Computed values

Task: estimate the HSE06 on r2SCAN geometries result for an O atom (bonded to 2 In and 2 Zn at 1.97 to 2.24 Å) in a-In-Zn-O (cation ratio In:Zn = 1:1) (pristine, quenched model 7) (remark: such values missed their lab check; a learned potential made the glass).
Answer: quadrupole coupling C_Q of ¹⁷O -2.24 MHz

Task: estimate the HSE06 on r2SCAN geometries result for an O atom (bonded to 1 In and 2 Ga; 3.22 Å from the defect) at interstitial H (charge -1; as H on metal; nearest metals In at 1.8 Å, Ga at 1.9 Å, Ga at 2.6 Å, In at 2.7 Å and Ga at 3.2 Å) in a-In-Ga-O (cation ratio In:Ga = 1:2) (remark: such values missed their lab check; a learned potential made the glass; usually not the lowest form at this charge).
Answer: quadrupole coupling C_Q of ¹⁷O 4.24 MHz

Q: What does r2SCAN give for an O atom (bonded to 3 Ga; 3.21 Å from the defect) at interstitial H (charge -1; as a hydroxyl; nearest metals Ga at 2.3 Å, Ga at 2.5 Å, Ga at 2.7 Å, Ga at 2.8 Å and Ga at 3.0 Å) in am-Ga₂O₃ (remark: such values missed their lab check; a learned potential made the glass; metals trap two of the electrons; includes a lasting rearrangement of the glass)?
A: The quadrupole coupling C_Q of ¹⁷O is 3.72 MHz and the field-gradient asymmetry η is 0.50.

Q: What does HSE06 on r2SCAN geometries give for an O atom (bonded to 2 Ga and 1 Zn; 3.06 Å from the defect) at an O vacancy (charge +2; the missing O was bonded to 2 In, 1 Ga and 1 Zn; nearest metals In at 2.5 Å, Zn at 2.5 Å, In at 2.6 Å, Ga at 3.1 Å and Ga at 3.1 Å) in a-In–Ga–Zn–O with cation ratio In:Ga:Zn = 3:2:1 (remark: such values missed their lab check; a learned potential made the glass)?
A: The quadrupole coupling C_Q of ¹⁷O is 5.70 MHz.

Task: estimate the LAK on r2SCAN geometries result for an O atom (bonded to 1 In, 1 Ga and 1 Zn; 2.85 Å from the defect) at an O vacancy (charge 0; the missing O was bonded to 1 In, 1 Ga and 1 Zn; nearest metals Ga at 1.6 Å, Zn at 1.6 Å, In at 1.9 Å, Ga at 3.5 Å and Ga at 3.6 Å) in a-InGaZnO₄ (cooling rate 3 K/ps) (remark: such values missed their lab check; a learned potential made the glass).
Answer: quadrupole coupling C_Q of ¹⁷O 4.85 MHz

Q: What does r2SCAN give for an O atom (bonded to 1 In, 1 Ga and 2 Zn at 1.97 to 2.16 Å) in a-In–Ga–Zn–O with cation ratio In:Ga:Zn = 2:1:2 (pristine, quenched model 6) (remark: such values missed their lab check; a learned potential made the glass)?
A: The quadrupole coupling C_Q of ¹⁷O is 2.89 MHz and the field-gradient asymmetry η is 0.75.

Q: What does HSE06 on r2SCAN geometries give for an O atom (bonded to 4 In; 3.38 Å from the defect) at an O vacancy (charge +2; the missing O was bonded to 2 In and 1 Ga; nearest metals In at 1.4 Å, In at 2.5 Å, Zn at 2.9 Å, Ga at 3.0 Å and Zn at 3.3 Å) in a-In–Ga–Zn–O with cation ratio In:Ga:Zn = 5:1:3 (remark: such values missed their lab check; a learned potential made the glass; includes a lasting rearrangement of the glass; the sign means little, as η is near 1)?
A: The quadrupole coupling C_Q of ¹⁷O is -1.08 MHz.

Q: What does r2SCAN give for an O atom (bonded to 1 In and 3 Zn; 3.19 Å from the defect) at interstitial H (charge +1; as a hydroxyl; nearest metals Zn at 2.2 Å, Zn at 2.4 Å, Zn at 2.4 Å, Zn at 2.5 Å and Zn at 3.2 Å) in a-In–Ga–Zn–O with cation ratio In:Ga:Zn = 2:1:3 (remark: such values missed their lab check; a learned potential made the glass; includes a lasting rearrangement of the glass)?
A: The quadrupole coupling C_Q of ¹⁷O is -1.96 MHz and the field-gradient asymmetry η is 0.81.

Q: What does HSE06 on r2SCAN geometries give for an O atom (bonded to 2 In, 1 Ga and 1 Zn at 2.00 to 2.13 Å) in a-In–Ga–Zn–O with cation ratio In:Ga:Zn = 1:4:1 (pristine, quenched model 8) (remark: such values missed their lab check; a learned potential made the glass)?
A: The quadrupole coupling C_Q of ¹⁷O is 1.71 MHz.

Q: What does r2SCAN give for an O atom (bonded to 2 In and 2 Zn; 3.68 Å from the defect) at interstitial H (charge -1; as a hydroxyl; nearest metals Zn at 2.2 Å, In at 2.4 Å, Zn at 2.4 Å, Zn at 2.7 Å and Zn at 3.0 Å) in amorphous In-Ga-Zn oxide (In:Ga:Zn = 1:1:2) (remark: such values missed their lab check; a learned potential made the glass; it may ionize in a larger cell; metals trap two of the electrons, and in HSE06 such forms are almost never as stable as charge +1)?
A: The quadrupole coupling C_Q of ¹⁷O is -3.68 MHz and the field-gradient asymmetry η is 0.81.

Task: estimate the LAK on r2SCAN geometries result for an O atom (bonded to 2 Ga and 1 Zn; 3.50 Å from the defect) at an O vacancy (charge +2; the missing O was bonded to 4 Zn; nearest metals Zn at 1.8 Å, Zn at 2.1 Å, Zn at 2.4 Å, Zn at 2.5 Å and Ga at 3.0 Å) in a-Ga-Zn-O (cation ratio Ga:Zn = 1:1) (remark: such values missed their lab check; a learned potential made the glass).
Answer: quadrupole coupling C_Q of ¹⁷O 4.24 MHz

Q: What does r2SCAN give for an O atom (bonded to 3 Ga at 1.94 to 1.99 Å) in a-Ga-Zn-O (cation ratio Ga:Zn = 2:1) (pristine, quenched model 3) (remark: such values missed their lab check; a learned potential made the glass)?
A: The quadrupole coupling C_Q of ¹⁷O is 3.37 MHz and the field-gradient asymmetry η is 0.28.